First-principles data

DFT-r2SCAN run on F at an interstitial site in amorphous In-Ga-Zn oxide (In:Ga:Zn = 2:3:1 at. ratio), site of a twofold-coordinated fluoride anion at charge -1, F–In distances of 2.22 and 2.29 Å, Fermi energy at the conduction band edge, with respect to ½F₂ (remark: a learned potential made the glass; not checked against measurements; one site in one model) finished: formation energy (charge -1) = -3.69 eV
ωB97M-V//r2SCAN+rVV10 run on amorphous InGaZnO4 with 6.9 OH per nm², reaction O-H* + Ru(tmm)(CO)3 → O-Ru(CO)3(tmm·H)* (Ru(tmm)(CO)3 = tricarbonyl(trimethylenemethane)ruthenium), 1.16 nm² cell (remark: r2SCAN+rVV10 missed its lab check on barriers; a lower path may exist; one patch of a glass that a learned potential made; the saddle may be that of another motion; the slab has a lower form) finished: activation barrier (from the adsorbed state) = 1.34 eV, transition-state energy (relative to the separated reactants) = 0.54 eV
r2SCAN+rVV10 run on otherwise clean Si(001)-2×1, reaction SiH2Cl* → SiH2* + Cl* (decomposition of an adsorbed fragment; the group's Cl moves to a surface Si atom that is three or more bonds from its site, and its Si atom bonds to a surface Si atom that is two bonds from its site) at the two atoms of one dimer (Si-SiH2Cl and Ge-Cl), 2.36 nm² cell finished: Cl-Si distance at the transition state (a bond that the reaction forms) = 2.30 Å, Si-Si distance at the transition state (a bond that the reaction forms) = 3.08 Å, Si-Cl distance at the transition state (a bond that the reaction breaks) = 2.49 Å, lower bound on the transition state's imaginary frequency = 175 cm-1
DFT-HSE06 run on HfO2 (space group P42/nmc), interstitial F (remark: this charge state isn't settled) finished: distance from the F atom to its nearest neighbour, Hf (charge +4) = 2.03 Å, distance from the F atom to its nearest neighbour, Hf (charge +3) = 2.02 Å, distance from the F atom to its nearest neighbour, Hf (charge +1) = 2.11 Å, distance from the F atom to its nearest neighbour, O (charge -1) = 2.36 Å
transition-state theory on HSE06-D3(BJ)//r2SCAN+rVV10 run on SiOCH, modeled as methylated amorphous SiO₂ with 2.8 Si-CH₃ and 1.4 OH per nm², reaction O-H* + TiCl4 → O-TiCl3* + HCl, 10 Pa gas pressure, 1.45 nm² cell (remark: not checked against measurements; one patch of a glass that a learned potential made; the slab may have a lower form) finished: Arrhenius activation energy of desorption of the gaseous product (250 °C) = 0.28 eV, log10 of the rate constant of desorption of the gaseous product in s⁻¹ (250 °C) = 11.6
RPBE//rev-vdW-DF2 run on the reaction Ti(CH2)* → Ti* + CH2* on N/Ti-terminated TiN(100) (remark: this method puts whole depositions too far uphill) finished: reaction energy (each species adsorbed separately) = 1.86 eV
DFT-PBEsol run on H/Si(100)-(2×1) at 1 ML coverage (one H on each dimerized Si), band of the symmetric C-H stretch of CH3 bonded to N (one mode per cell) at the reacting site after the step Si-H* + Hf(NEtMe)4 → Si-NEtMe* + HfH(NEtMe)3, 1.2 nm² supercell (remark: not checked against measurements; the product may have lower forms; rough, from few k-points) finished: infrared intensity (per cell, summed over both in-plane directions) = 38 km/mol
PBEsol on rescaled r2SCAN geometries run on Ta (space group Im3̄m, cubic), one oxygen atom captured by a single vacancy, O neighboring 5 Ta, incl. vacancy formation, μ_O from O₂(g) (remark: not checked against measurements) finished: solution energy (without zero-point energy) = -1.63 eV, solution energy (with zero-point energy from r2SCAN) = -1.60 eV
r2SCAN+rVV10 on rescaled rev-vdW-DF2 geometries run on Zn_Ni in NiSi₂(111) (Si-terminated, site depth 0.7 Å), optimized geometry has Zn off its nominal site (remark: the same calculation in rev-vdW-DF2 missed its lab check on pure metals) finished: substitution energy (Zn taken from solid Zn, Ni returned to ferromagnetic solid Ni) = 2.15 eV, segregation energy (from the like site 3.8 Å deep, negative if this site is favored) = -1.22 eV
optB88-vdW//r2SCAN+rVV10 run on hydroxylated monoclinic ZrO2(-111), with 4.5 bridging OH per nm², reaction C5H7O2* + H* → Hacac at a full inhibitor layer of acetylacetone (enol) (bound by Hacac + OH* → C5H7O2* + H2O; 3.0 per nm²), 1.33 nm² cell (remark: r2SCAN+rVV10 missed its lab check on layers' densities and losses; a higher saddle may lie on the way; from a constrained structure, not a true saddle) finished: activation barrier = 2.65 eV
ωB97M-V/C-PCM//B3LYP-D4 with no outer waters run on complexation reaction [MoCl₄(H₂O)₂] + Cl⁻ ⇌ [MoCl₅(H₂O)]⁻ + H₂O in aqueous solution (remark: the same calculation in ωB97M-V/SMD missed its lab check) finished: log10 of the binding constant at 25 °C = 5.6
RPBE run on CoSi (space group P2₁3, cubic), Co–vacancy pair on the Si sublattice (remark: the same calculation in r2SCAN missed its lab check on diffusion in compounds; uses lower magnetic states in which it wasn't relaxed) finished: effective formation energy (stoichiometric crystal at 300 °C) = 2.56 eV
DFT-r2SCAN run on polar orthorhombic (Pca21) HfO2 with Al on 6.25% of the cation sites and compensating vacancies on 1.56% of the O sites, (111) film at +1% biaxial strain, one quasi-random Hf30Al2O63 cell, uniform polarization reversal through the tetragonal structure (remark: the same calculation in r2SCAN+rVV10 missed its lab check; the tetragonal structure is distorted; real films switch at far lower fields) finished: intrinsic coercive field from the path's steepest slope (forward) = 11.1 MV/cm, intrinsic coercive field from the path's steepest slope (backward) = 7.0 MV/cm
transition-state theory on r2SCAN+rVV10 run on hydrogenated amorphous silicon carbonitride (SiCN:H) with 39% H (modelled as Si36N22C28H54), one CO2 molecule, at one cell's bottleneck, in a ring of 13 Si, 10 C and 3 N atoms, centred 1.98 Å from the nearest atom of the undisturbed glass, closest contact O to H 2.27 Å (remark: not checked against measurements; the glass is a bond-switching model; for the intact gas, which may also react with the glass; uncertain by an order of magnitude or more; a real film may be far more permeable) finished: log10 of the permeability in mol/(m s Pa) (that cell's, dilute gas, 200 °C) = -17.7, log10 of the permeability in mol/(m s Pa) (that cell's, dilute gas, 400 °C) = -16.9
rev-vdW-DF2 run on CH₃CH(ads) → CH₃(ads) + CH(ads) on Al₃Ta(110) with Al termination (remark: not checked against measurements) finished: reaction energy (each species adsorbed separately) = 0.22 eV
RPBE on r2SCAN+rVV10 geometries run on one Nb atom on free-standing graphene with a divacancy whose 4 rim atoms each carry one H (remark: the same calculation in r2SCAN+rVV10 missed its lab check; a lower state that displaces an atom of the sheet isn't counted) finished: binding energy (at its deepest site, against the free atom, positive if bound) = 2.53 eV, energy relative to an adatom on the pristine sheet (at its deepest site) = -1.80 eV